Simulation summary

Formula; Symmetry; Case; measured; Method; Remark; Result
C54 Si2Ti; Fddd, #70; -; formation enthalpy = -42.9 kcal/mol (orthorhombic); DFT (LDA); doubtful: it includes the strain energy of another functional's geometry; formation energy -0.61 eV/atom
NaLiTaNbO6; R3; -; -; DFT (r2SCAN); -; formation energy -2.87 eV/atom
CoNiRu2(110) slab; Pmmm, #47; 6.3 Å thick layer; -; r2SCAN+rVV10; doubtful: it includes the strain energy of another functional's geometry; surface energy 2.54 J/m2
AsBInN; P3m1, #156; -; -; PET-OMat-S (machine-learned potential); -; volume 15.3 Å³/atom
O4SnTi(010) slab; Cmmm, #65; 13.3 Å thick layer; -; hybrid DFT (HSE06); -; calculated band gap 3.47 eV
Al2As5Ga2In; Cm, #8; -; -; PET-MAD-S 1.6+D3(BJ) (machine-learned potential); -; volume 23.5 Å³/atom
AlInO6Sc2; R3, #146; -; -; DFT-PBEsol; -; calculated band gap 3.39 eV
ordered LiCl0.5I0.5(11-20) slab; R-3m, #166; 8.0 Å thick layer; -; RPBE; -; surface energy 0.10 J/m2